We ran vdW-DF3-opt1 on a Pd dopant on a Cu site (6-fold site) in ScCu5 [P6/mmm, hexagonal] (10% Pd-doped) and found that its density of states within about 0.4 eV of the Fermi level is 0.538 states/eV per atom. We ran DFT-HSE06 on InAl3As3Sb [Cm] and found that its computed band gap is 1.5 eV. We ran r2SCAN+rVV10 on a neutral Zr vacancy in In2MnZr2S6 [C2/m] (33-atom cell) (remark: not the ground state; doubtful: the moment doesn't fit the electron count, so bands are partly filled on this k-mesh) and found that its computed widest gap near the Fermi level is 0.304 eV and its computed gap between filled and empty levels is 0.000 eV. We ran PET-OMAD-S (machine-learned potential) on Ni3ZnO7 [R-3, rhombohedral] and found that its volume is 10 Å³/atom. We ran optPBE-vdW on the neutral Pd vacancy in RuRh5Pd2 [I4/mmm, tetragonal] (32-site supercell, all Δμ = 0 relative to the elemental phases) (remark: doubtful: it includes the strain energy of another functional's geometry) and found that its formation energy is 1.3 eV. We ran DFT-r2SCAN on a Ga dopant on a Ge site (site 1 of 2) in La8Ge5Bi [I-4, tetragonal] (on 1 of 10 sublattice sites) and found that its lattice constant a is 9.496 Å, its lattice constant c is 9.469 Å, its mean distance from the doped site to its 8 nearest neighbours is 3.275 Å and its change in volume per atom is 0.237 %. We ran DFT-r2SCAN on an Al dopant on a Fe site (next to 4 Fe, 2 Pd and 6 Pt) in Fe5Pt4Pd [P2/m, monoclinic] (on 1 of 20 sublattice sites) and found that its lattice constant a is 4.591 Å, its lattice constant b is 2.753 Å, its lattice constant c is 11.06 Å, its mean distance from the doped site to its 12 nearest neighbours is 2.705 Å and its change in volume per atom is 0.249 %. We ran DFT-r2SCAN on the (110) surface of Ru2IrSi3 [P4/mmm] (10.4 Å film) and found that its computed band gap is 0.0 eV. We ran HISS on α-sodium aluminum hydride (101) (film 9.0 angstroms in thickness) and found that its electron affinity is 0.9 eV. We ran DFT (LDA) on MnRh6Al5 (010) [Cmmm, orthorhombic] (film 18.9 angstroms in thickness) and found that its work function is 5.0 eV. When ScAl3Se4Te2 [C2] is calculated with DFT-PBEsol, the hole mass (harmonic mean over directions) is 0.322 m_e and the highest zone-centre vibration of the computed cell is 336.4 cm⁻¹. When BaRuAsF [P4/nmm] is calculated with DFT-r2SCAN, the volume is 21 Å³/atom. When MgSnZn2O4 [Cm] is calculated with DFT-r2SCAN, the mean electron effective mass is 0.61 m_e. When a Fe dopant on a vanadium site in MgV2P2O10 [C2/m, monoclinic] (on 1 of 6 sublattice sites) is calculated with DFT-HSE06 (remark: doubtful), the computed widest gap near the Fermi level is 1.676 eV. We ran optB88-vdW on an As dopant on a Si site in Ba3Ge2Si2 [Immm, orthorhombic] (on 1 of 10 sublattice sites) and found that its density of states within about 0.4 eV of the Fermi level is 0.525 states/eV per atom. When Zn2SnSeS3 [Cm] is calculated with SOGGA11, the computed band gap is 1.5 eV. When CaCu2Zn3 [P6/mmm, hexagonal] is calculated with DFT-r2SCAN, the density of states within about 0.4 eV of the Fermi level is 0.419 states/eV per atom. We ran DFT-HSE06 on B19 TiPd [Pmma, orthorhombic] and found that its density of states within about 0.4 eV of the Fermi level is 0.766 states/eV per atom. When Mg2YSi2 [P4/mmm] is calculated with DFT-r2SCAN, the density of states within about 0.4 eV of the Fermi level is 0.311 states/eV per atom. We ran DFT-r2SCAN on K2NaRhF6 (110) [Fm-3m, cubic] (film 11.8 angstroms in thickness) and found that its electron affinity is 3.3 eV. We ran DFT-PBEsol on the neutral Al vacancy (4-fold site) in CePtAl4Ge2 [R-3m, rhombohedral] (32-atom simulation cell) and found that its mean outward shift of the defect site's first shell of neighbours is -0.042 Å and its largest shift of a host atom is 0.163 Å. We ran r2SCAN+rVV10 on the neutral Ni vacancy in Sc2NiGa [P4/mmm, tetragonal] (32-atom simulation cell) and found that its density of states within about 0.4 eV of the Fermi level is 0.576 states/eV per atom. We ran PET-OMat-S (machine-learned potential) on InGa3AlP5 (010) [Cm, monoclinic] (film 5.9 angstroms in thickness) and found that its surface energy is 0.8 J/m2. We ran r2SCAN+SOC on Pt6Cu5Al (010) [Cmmm, orthorhombic] (film 11.7 angstroms in thickness) and found that its work function is 5.1 eV. When the (100) surface of CdZn2SeTe2 [I-4m2] (6.4 Å film) is calculated with DFT-PBEsol, the ionization energy is 5.2 eV. We ran DFT-PBEsol on neutral N at an interstitial site in BaSr4Ca4 [I4/mmm, tetragonal] (27-atom simulation cell) and found that its density of states within about 0.4 eV of the Fermi level is 1.245 states/eV per atom. We ran SCAN+rVV10 on BiSF [P63mc, hexagonal] and found that its computed widest gap near the Fermi level is 1.857 eV and its computed gap between filled and empty levels is 1.857 eV. We ran DFT-PBEsol on Ta substituting for Cu (site 2 of 2) in Cu2ZnGeTe4 [I-4] (1 in 8) (remark: doubtful) and found that its substitution energy is 2.0 eV. We ran DFT-HSE06 on the (11-20) surface of InGeGaTe3 [P3m1] (6.3 Å film) and found that its computed smallest direct gap is 0.684 eV. When the neutral S vacancy (site 7 of 7) in MgZn7S7Se [P3m1, trigonal] (48-site supercell, all Δμ = 0 relative to the elemental phases) is calculated with MACE-MPA-0 (machine-learned potential), the formation energy is 3.7 eV. When TiTaSb [I4/mmm, tetragonal] is calculated with DFT-r2SCAN, the density of states within about 0.2 eV of the Fermi level is 0.574 states/eV per atom. When Mn5Fe3 [Cmmm, orthorhombic] is calculated with DFT-HSE06 (remark: doubtful: the result may owe much to the strain of another method's geometry), the largest spin moment on one atom is 3.773 μB.